Computed values

crystal & space group & method & result & lab value \\
\hline
monoclinic ordered Bi$_2$Te$_{2.5}$S$_{0.5}$ & Cm, No. 8 & HSE06 hybrid DFT & theoretical smallest direct band-gap energy E$_g$,dir 0.85 eV; theoretical band gap with SOC 0.00 eV & - \\
monoclinic C$_7$H$_8$O$_4$ & P2$_1$/c, No. 14 & HSE06 hybrid DFT & theoretical smallest direct band-gap energy E$_g$,dir 6.36 eV; theoretical band gap with SOC 6.27 eV & - \\
trigonal Ge$_2$Sb$_2$Se$_5$ & P$\bar{3}$m1, No. 164 & HSE06 hybrid DFT & theoretical smallest direct band-gap energy E$_g$,dir 0.46 eV; theoretical band gap with SOC 0.39 eV; theoretical smallest same-k valence-to-conduction gap with SOC 0.39 eV & - \\
triclinic V$_2$Si$_2$O$_7$ & P$\bar{1}$, No. 2 & HSE06 hybrid DFT & theoretical smallest direct band-gap energy E$_g$,dir 3.26 eV & - \\
C10H5F4MnO2 & P-1 & r²SCAN+rVV10 & theoretical smallest direct band-gap energy E$_g$,dir 3.37 eV & - \\
trigonal rubidium tellurite (Rb$_2$TeO$_3$) & P$\bar{3}$, No. 147 & HSE06 hybrid DFT & theoretical smallest direct band-gap energy E$_g$,dir 4.96 eV; theoretical band gap with SOC 4.77 eV; theoretical smallest same-k valence-to-conduction gap with SOC 4.95 eV & - \\
tetragonal Sn$_2$FeTe$_2$F$_2$ & P$\bar{4}$m2, No. 115 & r2SCAN meta-GGA & theoretical smallest direct band-gap energy E$_g$,dir 0.52 eV & - \\
LiAcMn2H8 & R-3 & HSE06 hybrid DFT & theoretical smallest direct band-gap energy E$_g$,dir 2.34 eV; theoretical band gap with SOC 2.27 eV & - \\
rhombohedral SnK$_4$Br$_6$ & R$\bar{3}$c, No. 167 & HSE06 hybrid DFT & theoretical smallest direct band-gap energy E$_g$,dir 4.11 eV; theoretical band gap with SOC 3.88 eV; theoretical smallest same-k valence-to-conduction gap with SOC 3.89 eV & - \\
cubic TaYBa$_2$S$_6$ & Fm$\bar{3}$m, No. 225 & HSE06 hybrid DFT & theoretical smallest direct band-gap energy E$_g$,dir 1.27 eV; theoretical band gap with SOC 1.19 eV; theoretical smallest same-k valence-to-conduction gap with SOC 1.19 eV & - \\
rhombohedral NbTlLi$_6$O$_6$ & R$\bar{3}$m, No. 166 & HSE06 hybrid DFT & theoretical smallest direct band-gap energy E$_g$,dir 4.73 eV; theoretical band gap with SOC 4.29 eV; theoretical smallest same-k valence-to-conduction gap with SOC 4.36 eV & - \\
orthorhombic PdNa$_2$RbO$_2$ & Pnnm, No. 58 & HSE06 hybrid DFT & theoretical smallest direct band-gap energy E$_g$,dir 1.88 eV & - \\
monoclinic Bi$_2$GeO$_5$ & C2/c, No. 15 & HSE06 hybrid DFT & theoretical smallest direct band-gap energy E$_g$,dir 3.86 eV; theoretical band gap with SOC 3.42 eV; theoretical smallest same-k valence-to-conduction gap with SOC 3.44 eV & Bi2GeO5 (orthorhombic, Cmc21): optical gap 3.35 eV (powder, nanostructure, from absorption edge near 370 nm, nanosheet microflowers, UV-vis diffuse reflectance) \\
orthorhombic MnCuRb$_2$Cl$_5$ & Cmc2$_1$, No. 36 & r²SCAN+U+rVV10 & theoretical smallest direct band-gap energy E$_g$,dir 2.23 eV & - \\
rhombohedral Fe$_4$ZnCuO$_8$ & R3m, No. 160 & HSE06 hybrid DFT & theoretical smallest direct band-gap energy E$_g$,dir 2.06 eV & - \\
AgMnH2Cl8 & C2/m & HSE06 hybrid DFT & theoretical smallest direct band-gap energy E$_g$,dir 1.60 eV & - \\